Simulation summary

When NpSi$_{2}$ (C2/c) (+1.5% biaxial strain in the (001) plane) is calculated with r²SCAN, the density of states within about 0.4 eV of the Fermi level is 0.710 states/eV per atom and the largest spin moment on one atom is 3.697 μB.
We ran SCAN+rVV10 on Nb$_{7}$C$_{2}$N$_{5}$ (Immm) (-2% biaxial strain in the (010) plane) and found that its density of states within about 0.4 eV of the Fermi level is 0.412 states/eV per atom.
We ran PBEsol on Ni$_{12}$AlP$_{3}$ (P4/mmm) and found that its density of states within about 0.4 eV of the Fermi level is 0.746 states/eV per atom.
We ran v2-sregTM on Ge$_{3}$Si$_{6}$C$_{5}$ (R3m) (at 2 GPa) and found that its density of states within about 0.4 eV of the Fermi level is 0.247 states/eV per atom.